First-principles data

barium zincate (BaZnO2) [Cmcm]
functional: PBEsol
lowest zone-center optical phonon frequency (negative if imaginary): 75.35 cm^-1
κl,avg (300 K): 4.133 W/(m K)
mean κ_lat of the monoisotopic crystal at room temperature: 4.155 W/(m K)

Zn2Hg2SeTe3 [Pmm2]
functional: PBEsol
V/N: 29.6 Å3/atom

MgYIr2Ge2 [P-3m1]
functional: r2SCAN
remark: without LO-TO splitting
highest phonon wavenumber at q = 0 (without LO–TO splitting): 344 cm^-1

MgCd2HgSe4 [I-42m], (001)-plane biaxial strain: +2.4%, cell clamped out of plane
functional: PET-MAD-S 1.6 (machine-learned potential)
E(ε) − E(0): 9.727 meV per atom
half-trace of the in-plane stress tensor (compression negative): 2.175 GPa

HgPbZn3S3Te2 [Cm]
functional: HSE06
⟨dNN⟩ (Pb site, 4-fold coordination): 2.955 Å

Ba2MgS2Br2 [I4/mmm], biaxially strained by -1% in the (100) plane
functional: PBEsol
lowest zone-center optical phonon frequency (negative if imaginary): 48.35 cm^-1
mean electronic dielectric constant ε∞: 4.493
static refractive index n(0) averaged over directions: 2.120

PdAl2Se4 [I-42m]
functional: PBEsol
lowest zone-center optical phonon frequency (negative if imaginary): 60.10 cm^-1

orthorhombic copper germanium selenide, biaxially strained by +1% in the (010) plane
functional: r2SCAN
cell length a: 4.027 Å
unit cell dimension b: 11.64 Å
unit-cell parameter c: 5.593 Å
mass per unit volume: 5.531 g cm⁻³
⟨dNN⟩: 2.395 Å
shortest center-to-vertex distance in the Se coordination polyhedron: 2.380 Å
experimental value: Cu2GeSe3 (Imm2): a = 5.589, c = 5.485 Å (298 K, on the paper's own axes); unstrained Cu2GeSe3 (Imm2): density = 5.57 g/cm³

CdHg2Zn2Te5 [R3m]
functional: PET-OMAD-S (machine-learned potential)
lowest zone-center optical phonon frequency (negative if imaginary): 14.83 cm^-1

NaCu2PSe2S2 [Fmm2]
functional: LDA
V/N: 19.6 Å3/atom

chalcopyrite ZnSnAs2 [I-42d], -1.6% uniaxial strain along [001]
functional: PBEsol+U
remark: doubtful: the gap is so narrow that the bands may be crossed or inverted
theoretical band gap: 0.07 eV
experimental value: unstrained ZnSnAs2 (I-42d): band gap = 0.7 eV

FePTe [P21/c]
functional: LDA
theoretical Eg^dir: 0.845 eV

W3In [Pm-3n]
functional: PBEsol
theoretical band gap: 0.00 eV

VPt3 [Pm-3m], +2% uniaxial strain along [111]
functional: HSE06
theoretical band gap: 0.00 eV

BaSrZrS4 [P21/m]
functional: MACE-MPA-0 (machine-learned potential)
heat of formation: -1.83 eV/atom

LiNa2CuO2 [I4/mmm]
functional: TASK
remark: doubtful
hole effective mass mh* harmonically averaged over directions: 3.203 m_e

BaSrMgB2S6 [Cm]
functional: r2SCAN
remark: without LO-TO splitting
highest phonon wavenumber at q = 0 (without LO–TO splitting): 861 cm^-1

TiAg [P-6m2], 1/1 SL
functional: r2SCAN
c-axis resistivity–mean free path product: 8.791 10⁻¹⁶ Ω m²

Cs2PdS2 [Immm]
functional: r2SCAN
V/N: 29.4 Å3/atom

HfSi4C5 [P3m1]
functional: SevenNet-0 (machine-learned potential)
heat of formation: -0.21 eV/atom

BaRhZn2 [R3m]
functional: HSE12s+SOC
density of states within about 0.2 eV of the Fermi energy: 0.452 states/eV per atom
average Fermi velocity: 4.424 10⁵ m/s

CsCuTe [P-6m2]
functional: PET-OMat-S (machine-learned potential)
heat of formation: -0.58 eV/atom

Pd8Te [I4/mmm], -2% uniaxial strain along [001]
functional: PET-OMat-S (machine-learned potential)
remark: without LO-TO splitting
highest phonon wavenumber at q = 0 (without LO–TO splitting): 178 cm^-1

Au2AgSn2 [P-3m1], on the lattice of Pd2AgSn2
functional: r2SCAN
⟨dNN⟩: 2.718 Å
⟨dNN⟩ (Au site, 8-fold coordination): 2.764 Å

F [P63/m], at 4 GPa
functional: LDA
remark: without LO-TO splitting
highest phonon wavenumber at q = 0 (without LO–TO splitting): 973 cm^-1

monoclinic indium niobate, at 2 gigapascals
functional: DD-RSH-CAM
theoretical band gap: 6.08 eV

Pd3WSe5 [R3]
functional: r2SCAN
heat of formation: -0.04 eV/atom

ZrRhBi [F-43m]
functional: PBEsol
V/N: 21.4 Å3/atom

LiRuAs2O6 [R3]
functional: SevenNet-l3i5 (machine-learned potential)
remark: not the ground state; doubtful
lowest zone-center optical phonon frequency (negative if imaginary): -72.37 cm^-1

BaCrNiAs2 [I-4m2], at 8 GPa
functional: PBEsol+DMFT
largest persistent d-electron local moment in the paramagnet: 1.753 μB
largest instantaneous d-electron local moment: 2.643 μB
effective mass enhancement: 3.092

Ga3AlAs2Sb2 [P3m1], -2% biaxial strain in the (11-20) plane
functional: r2SCAN
V/N: 25.1 Å3/atom

ZnVO3 [Cmcm]
functional: PET-OMat-S (machine-learned potential)
compression modulus: 118 GPa